A surface O atom (bonded to H and Zn, and to B of the adsorbate; donating an H bond to O; 0.6 Å above the adsorbate-free surface's top heavy atom) beside reacted B2H6 (rearranged) on hydroxylated w-ZnO(0001) with a bridging OH coverage of 5.6 nm⁻² (0.92 nm⁻² coverage) was studied in r2SCAN ΔSCF on r2SCAN+rVV10 geometries (remark: its lab check passed, but had no case like this; the slab has an unscreened polarization field; the slab's own field lowers the top's lines by roughly 0.2 eV against the substrate's; other products may be lower), where its binding energy Eb of the oxygen 1s level with respect to the vacuum level of the surface without adsorbates (calibrated to one measured line) equals 534.75 eV, its O 1s binding energy shift relative to the substrate peak equals 1.48 eV and its initial-state contribution to the O 1s core-level shift relative to the substrate peak equals 0.19 eV.
Within r2SCAN+rVV10, WCl5 at the mono-Cl-terminated Si(111) surface, one Cl per topmost Si (coverage 0.87 × 10¹⁴ cm⁻², molecular state) is found to have a surface deformation energy of 0.00 eV, a distortion energy of the adsorbate, E_dist,ads of 0.00 eV, an interaction energy of the strained adsorbate and surface in the distortion/interaction analysis of -0.37 eV, an E_ads,nl (nonlocal dispersion part of the adsorption energy) of -0.28 eV, a ΔZPVE upon adsorption of 0.01 eV and a highest harmonic wavenumber of the adsorbate of 419 1/cm.
Within collision-limit rate theory on PBE0-D3(BJ)//ωB97X-D3(BJ), the reaction CoCl2 + (CH3)2NNH2 → Co(CH3N(CH3)NH)Cl + HCl in the gas phase (remark: the same calculation in ωB97M-V missed its lab check on rates; no saddle was found, and the real rate may be far lower; the pair may be trapped as a complex) is found to have a decadic logarithm of an upper limit on the reaction rate constant in cm³ per molecule per second at 100 °C in the high-pressure limit of -17.9, a decadic logarithm of an upper limit on the reaction rate constant in cm³ per molecule per second at 200 °C in the high-pressure limit of -16.1, a decadic logarithm of an upper limit on the reaction rate constant in cm³ per molecule per second at 300 °C in the high-pressure limit of -14.8 and a decadic logarithm of an upper limit on the reaction rate constant in cm³ per molecule per second at 400 °C in the high-pressure limit of -13.9.
A free-standing 0.81 nm diameter [010] nanowire of Ni2Si (Pnma) (18 atoms per repeat, as Ni12Si6) was studied in RPBE on rescaled r2SCAN geometries (remark: partly reconstructed from the ideal cut), where its Fermi-level DOS per atom equals 0.564 states/(eV atom).
a free-standing (111) film of 10 cation layers cut from polar orthorhombic (Pca21) HfO2 (polar axis c, with 1 × (F⁻ added on the positive face and O replaced by F on the negative face) per 45 Å² cell) was studied in r2SCAN+rVV10 (remark: not checked against measurements), where its surface energy (mean of both faces, relative to the crystal and free HF and H2O at 0 K) equals 1.12 J m-2, its E − E_ref (ref.: bulk monoclinic P21/c with isolated HF and H2O at 0 K) equals 202.1 meV per cation, its energy of the uncleaved crystal above the bulk monoclinic phase (space group P21/c) equals 44.8 meV per cation, its energy change relative to the clean slab per surface charge pair added, with HF uptake and H2O release (negative if favourable) equals -4.690 eV, its difference in vacuum energy level, positively poled face minus negatively poled face equals 0.98 eV and its shift in bulk-based ionization potential from the bare-slab value (averaged over both surfaces) equals 0.21 eV.
SiO2 (silica) (P42/mnm) (rutile-type structure, uniaxial tension along [100], other stresses relaxed) was studied in r2SCAN (remark: past the first instability in r2SCAN), where its d(Si–O) of the most stretched bond at tensile strain ε = 12.5% equals 1.971 Å, its d(Si–O) of the most stretched bond at tensile strain ε = 15% equals 2.014 Å, its d(Si–O) of the most stretched bond at tensile strain ε = 17.5% equals 2.060 Å, its d(Si–O) of the most stretched bond at tensile strain ε = 20% equals 2.108 Å, its d(Si–O) of the most stretched bond at tensile strain ε = 22.5% equals 2.157 Å and its d(Si–O) of the most stretched bond at tensile strain ε = 25% equals 2.206 Å.
A Zn atom (bonded to 4 O; 3.02 Å from the defect) at an O vacancy with one H 2.3 Å away (charge -1; as H on metal; the missing O was bonded to 1 Ga and 3 Zn; the metals nearest to the vacant site are Zn at 1.3 Å, Ga at 1.5 Å, Zn at 2.0 Å, Zn at 2.4 Å and Zn at 3.5 Å) in amorphous Ga-Zn oxide (Ga:Zn = 1:5) was studied in r2SCAN (remark: such values missed their lab check; a learned potential made the glass; metals trap two of the electrons, and in HSE06 such forms are almost never as stable as charge +1), where its ⁶⁷Zn quadrupolar coupling constant C_Q equals 11.0 MHz and its ηQ equals 0.30.
Within HSE06, an O vacancy with added F near the interface of Si4O5N2 on Si(001) (1.5 Å into the amorphous Si4O5N2 from interface 1) (remark: one site in one model; the passivant doesn't stay bonded at the defect; its rebonding leaves an atom further out short of a bond; not checked against measurements) is found to have an energy required to remove the F atom to a free neutral atom at fixed defect charge 0 of 3.70 eV.